First-principles data

## Sr2Bi2O5 (strontium bismuth oxide) [P-3]
HSE06 results
calculated band gap E_g: 3.38 eV

## NaAlGeTe4 [I-4]
r2SCAN+rVV10 results
calculated band gap E_g: 1.12 eV

## Ba3Bi2Al2O3 (barium bismuth aluminum oxide) [R32]
HSE06 results
calculated band gap E_g: 1.99 eV

## HfTcSi2 (hafnium technetium silicide) [Pbam]
r2SCAN results
calculated band gap E_g: 0.00 eV

## Er4WN4 (erbium tungsten nitride) [P4/nmm]
r2SCAN results
remark: 4f levels left out
calculated band gap E_g: 0.00 eV

## B3Ba4LaO9Te [C222_1]
HSE06 results
calculated band gap E_g: 4.33 eV

## CsCuPo3Th [Pnma]
HSE06 results
calculated band gap E_g: 1.27 eV

## Ba4Zn4Ge19 (barium zinc germanide) [R3c]
SCAN results
calculated band gap E_g: 0.47 eV

## Ti2VSi2 (titanium vanadium silicide) [P4/mbm]
PBEsol results
calculated band gap E_g: 0.00 eV

## Sr7CrTa4V4O24 [Cmm2]
r2SCAN+U results
calculated band gap E_g: 1.08 eV

## InIrMgO8TeZn [P2_1]
HSE06 results
calculated band gap E_g: 2.19 eV

## Pb15RhS32 (lead rhodium sulfide) [C2]
HSE06 results
calculated band gap E_g: 0.49 eV

## Al7BO28TiV7 [P1]
HSE06 results
calculated band gap E_g: 2.26 eV

## Ca2ErTaO6 [R3]
HSE06 results
remark: 4f levels left out
calculated band gap E_g: 6.38 eV

## Zn2AlVN4 (zinc aluminum vanadium nitride) [Pc]
r2SCAN results
calculated band gap E_g: 2.44 eV

## Zn3MoN4 (zinc molybdenum nitride) [P-43m]
HSE06 results
calculated band gap E_g: 2.59 eV

## AsGdO3 [Pnma]
HSE06 results
calculated band gap E_g: 3.78 eV

## Ca15ThSn16O48 [R3]
B3LYP results
calculated band gap E_g: 1.97 eV

## K12(AsO5)(AsO4)3 [P1]
HSE06 results
calculated band gap E_g: 4.70 eV

## RaBaWO5 (radium barium tungsten oxide) [C2/m]
HSE06 results
calculated band gap E_g: 4.32 eV

## BiCl3Lu2O3 [P2_1/m], start: r²SCAN
GW (G0W0@r2SCAN) results
calculated band gap E_g: 6.18 eV

## ordered TiSiSe0.8S0.2 [P4/n]
r2SCAN results
calculated band gap E_g: 0.00 eV

## CsHfO24Pb10Sc [Cm]
HSE06 results
calculated band gap E_g: 1.90 eV

## Ag3AsSe4 [I-42m]
HSE06 results
calculated band gap E_g: 0.62 eV

## Na2Zn2Al7P9 (sodium zinc aluminum phosphide) [Imm2]
HSE06 results
calculated band gap E_g: 1.70 eV

## Al2Li2Mg2N6Sr3 [Cm]
HSE06 results
calculated band gap E_g: 3.14 eV

## As4S6 [Fd-3m]
HSE06 results
calculated band gap E_g: 2.97 eV
experiment: As4S6 (amorphous): optical gap = 2.4 eV (298 K, Tauc gap, approximate, optical absorption)

## Cs3MgCl5 (cesium magnesium chloride) [I4/mcm]
HSE06 results
calculated band gap E_g: 5.99 eV

## Ca2P2O7·H2O [P21/c]
HSE06 results
calculated band gap E_g: 7.16 eV

## BaNiO6SrW [F-43m]
HSE06 results
calculated band gap E_g: 4.61 eV

## ordered GaAs0.25P0.75 [P-43m]
HSE06 results
calculated band gap E_g: 1.94 eV
experiment: GaAs0.25P0.75 (alloy, F-43m): band gap = 2.12 eV (300 K, indirect, single-crystal epitaxial film, optical measurement)

## Cs4Ge11Si12 [Pm-3n]
r2SCAN+rVV10 results
calculated band gap E_g: 0.00 eV